First-principles data

Task: estimate the rev-vdW-DF2 result for the band of the symmetric C-H stretch of CH3 bonded to Pt (3 modes per cell) at the reacting site after the step Pt(MeCp)Me3 → C9H15Pt* + H* (Pt(MeCp)Me3 dissociates at a C-H bond of the ring's methyl) on Ir(111) with no preadsorbed species (cell area 1.0 nm²) (remark: such values missed their lab check in r2SCAN+rVV10; the product may have lower forms).
Answer: harmonic wavenumber (intensity-weighted mean) 2936 cm-1

Task: estimate the r2SCAN+rVV10 result for HfO2 in the monoclinic P21/c phase, Gd substituting on 12.5% of cation sites and F on 6.25% of anion sites (zero external stress, random alloy modelled by one Hf28Gd4O60F4 SQS).
Answer: monoclinic angle 99.1 degrees and volume per cation site 35.37 Å³

Q: What does r2SCAN+rVV10 give for the etch step COF2(g) → COF (on 1 Al and 1 O) + F (on 1 Al) (COF2 breaking its C-F bond) on Al2O3(1-102) (α phase, clean surface) (1.22 nm² surface cell)?
A: The highest occupied level of the slab (before the step, relative to vacuum) is -6.57 eV, the lowest unoccupied level of the slab (before the step, relative to vacuum) is -1.81 eV and the change in the cell's outward dipole (with the products adsorbed, from the surface before the step) is -0.32 e Å.

Task: estimate the r2SCAN meta-GGA result for a Re substitutional on Mg in periclase (magnesium monoxide) (overall spin moment 2 μB when the defect charge is +3, 3 μB when it is +2) (remark: such energies were too low in their lab check).
Answer: vertical emission energy if radiative (electron capture at charge +3) 4.12 eV and vertical photoionization energy (hole release from charge +3) 1.57 eV

Task: estimate the DD-r2SCAN result for a Mg substitutional on Ga next to a P substitutional on N in wurtzite gallium mononitride (ground-state configuration in each charge state) (remark: the pair may not be bound; not checked against measurements).
Answer: relaxation volume (charge -1, Fermi level at the valence band top) 16.6 Å³, relaxation volume (charge -1, Fermi level at the conduction band bottom) 10.6 Å³, slope of the formation energy with tensile biaxial strain in the (001) plane (charge -1, Fermi level at the valence band top) -339 meV/% and slope of the formation energy with tensile strain under uniaxial stress along [100] (charge -1, Fermi level at the valence band top) -114 meV/%

Q: What does r2SCAN+rVV10 with HSE06 band edges + a polaron self-interaction correction give for Hf on Al's site in Al2SbAs [P-4m2] (an ordered alloy) (remark: such peaks were too low in GaN; this method missed its lab check on levels)?
A: The emission peak if radiative (hole capture at charge 0) is 1.00 eV.

Task: estimate the HISS result for P on In's site near the interface of pseudomorphic In0.5Ga0.5As on InP(001) (1.0 Å into the InP from interface 1, at a site bonded to 2 As + 2 P) (remark: one site in one model; one charge is only metastable; the same calculation in HSE06 missed its lab check).
Answer: transition level above valence band of In0.5Ga0.5As (0/-1) 1.37 eV

Task: estimate the r2SCAN on r2SCAN+rVV10 geometries result for γ-InSe (R3m) doped with Zn on 2% of the In sites (3.4×10²⁰ cm⁻³) (bulk vdW solid, neutral dopant array, site coordinated by 3 Se plus 1 In in the lower half of the layer (z), undoped-host lattice parameters from r2SCAN+rVV10, site point group 3m, SOC off) (remark: not checked against measurements; another form is close in energy, and other methods may prefer it).
Answer: dopant scattering potential for holes (rms matrix element times cell volume, between states 0.62 Å⁻¹ apart and 0.27 eV from the band edge) 150 eV Å³

Q: What does HISS give for Zr on Y's site in cubic Y2O3 [Ia-3] (on the Y site with 6 O neighbours at a mean 2.28 Å, net spin 1 μB at charge 0 and 0 μB at charge -1, in a metastable form at charge -1) (remark: a lower electronic state was found; such values missed their lab check)?
A: The relaxation energy (charge 0, from the geometry of charge -1) is 1.17 eV, the Huang Rhys factor (charge 0, from the geometry of charge -1) is 48, the effective phonon energy (charge 0, along the 0/-1 configuration coordinate) is 20 meV, the relaxation energy (charge -1, from the geometry of charge 0) is 1.15 eV, the Huang Rhys factor (charge -1, from the geometry of charge 0) is 34 and the effective phonon energy (charge -1, along the 0/-1 configuration coordinate) is 28 meV.

Q: What does HSE06 hybrid DFT give for the arsenic vacancy near the interface between Al2O3 and Ga-terminated GaAs(001) (site 4.7 Å inside GaAs from interface 1, where the upper (001) face of GaAs, terminated by cations, meets Al2O3, with 4 Ga nearest neighbours) (remark: one site in one model; the defect moves or rebonds away from this site)?
A: The net spin moment (charge state -3) is 0.00 μB and the shortest distance across the vacancy, Ga-Ga (charge state -3) is 2.43 Å.

Task: estimate the r2SCAN meta-GGA result for vacancy-compensated Sc-doped ZrO2 (monoclinic, P21/c) with 12.5% Sc on cation sites and 3.12% vacancies on O sites (Zr28Sc4O62 SQS supercell, one configuration, matched to the polar phase's (111) plane at +2% biaxial strain, own lowest-energy orientation) (remark: not checked against measurements).
Answer: mean static permittivity (at fixed strain) 20.9, static permittivity normal to the film (at fixed strain, with its long axis at about 55° to the film's normal, its twofold axis at about 55° to the film's normal and the normal within its obtuse angle) 22.1, mean optical permittivity 4.88, lowest principal static permittivity (at fixed strain) 18.0, middle principal static permittivity (at fixed strain) 22.3 and highest principal static permittivity (at fixed strain) 22.5

Q: What does HSE06 on r2SCAN geometries give for GaAlAs2 (P-4m2) with Mg on 12.5% of the Ga sites (1.4×10²¹ cm⁻³) (ordered alloy, periodic array of neutral dopants, at the undoped r2SCAN lattice, no spin-orbit coupling) (remark: this method missed its lab check)?
A: The optical effective mass along c (undoped host with as many holes in rigid bands) is 0.493 m_e and the optical effective mass perpendicular to c (undoped host with as many holes in rigid bands) is 0.495 m_e.

Q: What does r2SCAN meta-GGA give for a Zn substitutional on In next to a Zn substitutional on In in c-indium sesquioxide (charge state 0, at the In site coordinated by 6 O at 2.13–2.23 Å)?
A: The Bader charge of O (one atom 1.1 Å from the defect's centre) is -1.28 e, the Bader charge of O (one atom 2.1 Å from the defect's centre) is -0.72 e, the Bader charge of O (one atom 2.6 Å from the defect's centre) is -1.28 e, the Bader charge of In (one atom 2.7 Å from the defect's centre) is 1.94 e, the Bader charge of O (mean over 2 atoms 2.8 Å from the defect's centre) is -1.27 e and the Bader charge of In (one atom 3.0 Å from the defect's centre) is 1.93 e.

Q: What does r2SCAN meta-GGA give for an O atom (bonded to 2 Ga and 1 Zn; 1.67 Å from the defect) at interstitial H (charge +1; as a hydroxyl; nearest metals Ga at 2.4 Å, Ga at 2.5 Å, Ga at 2.6 Å, In at 2.8 Å and Zn at 2.8 Å) in amorphous In-Ga-Zn oxide (In:Ga:Zn = 2:3:1) (remark: such values missed their lab check; a learned potential made the glass)?
A: The quadrupole coupling C_Q of ¹⁷O is -4.73 MHz and the field-gradient asymmetry η is 0.41.

Q: What does r2SCAN+rVV10 on r2SCAN geometries give for an additional yttrium atom in the amorphous In2O3 matrix (defect charge +3, EF at mid-gap, mean over cells (lowest-energy site in each)) (remark: not checked against measurements; a learned potential made the glass)?
A: The solution energy (against bulk Y) is -8.89 eV and the solution energy (against a free Y atom) is -13.23 eV.

Q: What does RPBE//rev-vdW-DF2 give for the dissociation step SiH3CH3(ad) → CH3(ad) + SiH3(ad) on Ni/Si-terminated NiSi(111) precovered with 2.6 × 10¹⁴ Si atoms/cm² (surface cell area 1.16 nm²)?
A: The reverse activation barrier from the separately adsorbed products is 2.57 eV and the energy of the transition state relative to the gas-phase reactant is 1.99 eV.

Q: What does GGA-PBEsol give for Hf at the Mo(110)/β-Si3N4(0001) coincidence interface (one solute atom per 1.05 nm², with Si3N4 strained 3.6% and 1.5% to fit a 15:2 surface-cell match at 19.5° rotation) (remark: the same calculation in r2SCAN missed its lab check; an idealized interface, with no sites tried inside the Si3N4; the fracture surfaces are metastable; the parted face has a broken bond, near which the guest sits; includes a transfer of charge that parted faces wouldn't have)?
A: The Rice-Wang change in the work of separation per solute atom (negative if embrittling) (solute on the Si3N4 fracture surface) is -1.66 eV.

Q: What does r2SCAN+rVV10//rev-vdW-DF2 give for adsorbed SiBrN(CH3)2 on the Si termination of C49-TiSi2(021) (indexed with a < c < b) (remark: the same calculation in rev-vdW-DF2 missed its lab check)?
A: The formation energy (against CH4(g), NH3(g), SiH4(g), HBr(g) and H2(g)) is -0.37 eV.

Task: estimate the HSE06 hybrid DFT result for Co on Ti's site in rutile TiO2 [P42/mnm] (charge -1, spin 2, about D2h symmetry, nucleus: O with 2 Ti at 1.90 Å and 1 Co at 2.01 Å, 2.01 Å from the atom with the most spin, mean of 4 alike) (remark: the ground state is unsure).
Answer: principal ¹⁷O hyperfine value (smallest in size) -7.96 MHz, principal ¹⁷O hyperfine value (middle in size) -12.1 MHz, principal ¹⁷O hyperfine value (largest in size) -19.9 MHz and core-polarization part of the isotropic ¹⁷O hyperfine coupling 3.68 MHz

Task: estimate the B3LYP-D4/C-PCM with no outer waters result for [TiF(OH)3(H2O)2]- (solvent: water) (spin-1/2, in a distorted octahedral environment).
Answer: O-H bond length of the most positive H 0.970 Å, zero-point energy 227.0 kJ/mol and coordination number of Ti 6

Task: estimate the PBEsol on rescaled r2SCAN geometries result for a pair of substitutional Co and S atoms on the Cu sublattice of copper [Fm-3m, cubic] (supercell size: 108 sites) (remark: the same calculation in r2SCAN missed its lab check on indium's pairs in Cu and Ag).
Answer: binding energy (of the most stable configuration found, positive if they attract) 0.190 eV

Q: What does HSE06-D3(BJ)//r2SCAN+rVV10 give for the etch step *Ge + *OH + HBr(g) → *Ge-Br + H2O(g) (HBr turning OH into H2O; once the site has reacted with 1 HBr) on bare rutile GeO2(110) (1.07 nm² cell) (remark: sensitive to the slab's thickness)?
A: The lowest unoccupied level of the slab (after the step, with any gaseous product gone, relative to vacuum) is -5.94 eV.

Q: What does HSE06 hybrid DFT give for an O vacancy holding one H (charge 0; as H on metal; the missing O was bonded to 1 In and 3 Zn; nearest metals Zn at 2.0 Å, Zn at 2.0 Å, In at 2.2 Å, Zn at 2.8 Å and In at 3.0 Å) in a-In–Ga–Zn–O with cation ratio In:Ga:Zn = 3:1:1 (remark: not checked against measurements; a learned potential made the glass; it may ionize in a larger cell)?
A: The energy relative to the mean of the two neighbouring charge states (positive if this form is never stable) is 1.05 eV.

Q: What does r2SCAN meta-GGA give for an O atom (bonded to 2 In and 1 Zn; 2.88 Å from the defect) at an O vacancy holding two H (charge 0; as two H on metals; the missing O was bonded to 4 In; nearest metals In at 2.1 Å, In at 2.2 Å, In at 2.3 Å, In at 2.4 Å and Ga at 3.2 Å) in amorphous In-Ga-Zn oxide (In:Ga:Zn = 4:1:1) (remark: not checked against measurements; a learned potential made the glass; with the core hole its sign may differ)?
A: The initial-state O 1s binding-energy shift (relative to its element's mean in the defect-free film) is -0.23 eV and the initial-state O 1s binding-energy shift (relative to the same atom without the defect) is 0.09 eV.

Q: What does RPBE on r2SCAN geometries give for the recoil ejection of SiF from the surface of (110)-oriented Si slab terminated with one H per top atom and then given 7.2 F-for-H substitutions per nm² (SiF recoiling as a unit along the outward normal, bound to the surface by 3 Si–Si bonds, its Si initially 1.33 Å below the uppermost atom, 1.25 nm² supercell at 0 K) (remark: the same calculation in r2SCAN missed its lab check on differences between elements' cohesive energies)?
A: The frozen-atom removal energy (to take neutral SiF far away with every atom frozen) is 5.64 eV.

Task: estimate the r2SCAN ΔSCF on r2SCAN+rVV10 geometries result for an O atom (bonded to C, and to Zr of the surface) of intact adsorbed CoCp(CO)2 on hydroxylated monoclinic ZrO2(-111), with 4.5 bridging OH per nm² (coverage 0.75 per nm²) (remark: not checked against measurements).
Answer: initial-state part of the O 1s shift (relative to O bonded to C in gaseous CoCp(CO)2) 0.79 eV

Task: estimate the harmonic transition-state theory on optB88-vdW//rev-vdW-DF2 result for the reaction RhCp(CO)2* → RhCp(CO)* + CO* on Rh(111) precovered with 7.6 CO per nm² (surface cell area 1.57 nm²) (remark: the same calculation in rev-vdW-DF2 missed its lab check on clean surfaces' barriers; may be too fast, as any rise to the separated fragments isn't counted).
Answer: log10 of the forward rate constant in s⁻¹ (200 °C) 12.2, log10 of the forward rate constant in s⁻¹ (300 °C) 12.3, log10 of the forward rate constant in s⁻¹ (400 °C) 12.4 and log10 of the reaction probability per collision from the gas (300 °C, if the layer doesn't block it) 0.0

Task: estimate the harmonic transition-state theory on optB88-vdW//rev-vdW-DF2 result for the reaction Ni(CH2CHCH2)2* → Ni(CH2CHCH2)(CH2CCH2)* + H* on Ni-terminated δ-Ni2Si(100) (b < a < c) with 22.9 Ni per nm² preadsorbed (surface cell area 1.05 nm²) (remark: the same calculation in rev-vdW-DF2 missed its lab check on clean surfaces' barriers; close to its periodic image, so may depend on the cell's size; an adsorbed state may be short-lived; the program warned about an electronic state; only an estimate, as no saddle converged; may be too fast, as any rise to the separated fragments isn't counted).
Answer: log10 of the forward rate constant in s⁻¹ (200 °C) 3.0, log10 of the forward rate constant in s⁻¹ (300 °C) 4.7 and log10 of the forward rate constant in s⁻¹ (400 °C) 5.9

Q: What does r2SCAN meta-GGA give for an oxygen divacancy in rhombohedral lanthanum aluminum oxide (charge state 0) (remark: such values missed their lab check, which had only other elements)?
A: The initial-state Al 2p binding-energy shift from the perfect crystal (one atom 1.3 Å from the defect's centre) is -0.23 eV, the initial-state La 3d binding-energy shift from the perfect crystal (mean over 2 atoms 2.3 Å from the defect's centre) is -0.40 eV, the initial-state Al 2p binding-energy shift from the perfect crystal (one atom 3.0 Å from the defect's centre) is 0.05 eV, the initial-state Al 2p binding-energy shift from the perfect crystal (one atom 3.1 Å from the defect's centre) is 0.06 eV, the initial-state La 3d binding-energy shift from the perfect crystal (one atom 3.5 Å from the defect's centre, the lower in value of 2 sorts there) is -0.18 eV and the initial-state La 3d binding-energy shift from the perfect crystal (one atom 3.5 Å from the defect's centre, the higher in value of 2 sorts there) is -0.12 eV.

Q: What does HSE06 ΔSCF on r2SCAN+rVV10 geometries give for a C atom (in C4H10AlO; bonded to H, O and 2 C) of reacted AlMe2(OiPr) (split into C4H10AlO (on Cu and O) and CH3 (on O)) on bare Cu2O(111) (coverage 0.81 per nm²) (remark: its lab check passed, but had no case like this; another termination may be more stable; the surface is metastable, as it has a lower form; includes a rearrangement of the slab; other products may be lower)?
A: The core-level C 1s binding energy (from the vacuum level of the adsorbate-free surface, calibrated to one measured line) is 291.92 eV.

Task: estimate the r2SCAN + transition-state theory with r2SCAN vibrations result for a Re self-interstitial in Al6Re [Cmcm, orthorhombic] (remark: this method missed its lab check on diffusion in compounds; a lower path may exist).
Answer: log10 of the defect's own diffusion coefficient in cm²/s at 300 °C (along b) -15.4

Q: What does r2SCAN meta-GGA give for near-interfacial C-site Si in the SiO2/4H-SiC(1-100) system (in 4H-SiC, 1.9 Å from interface 1, site coordinated by 4 Si) (remark: one site in one model; the same calculation in HSE06 missed its lab check)?
A: The transition level above valence band of 4H-SiC (+1/0) is 0.00 eV.